r2SCAN+rVV10 with HSE06 band edges gives Cu2CdGeTe4(001) contacted by rock-salt NbN(100) (remark: this method failed a lab check: a barrier's change between two metals on one substrate) a φBn of 0.03 eV and a φBp of 0.50 eV.

r2SCAN with HSE06 band edges predicts that RhGa/Si(001) (remark: this method failed its lab check) has a φBn of 0.60 eV and a φBp of 0.52 eV.

HSE gives silicon substitution for gallium at the NiAl(001)/GaAs(001) interface (1.56·10¹⁴ at./cm²) (remark: a lone dopant may differ; an idealized interface; the same calculation in r2SCAN failed its lab check on Si and Ge) an electron injection barrier at the contact of 0.28 eV and a Schottky barrier height for holes of 1.07 eV.

r2SCAN+rVV10 with HSE06 band edges gives SrO(001) with a Ni(001) overlayer a φBn of 1.77 eV.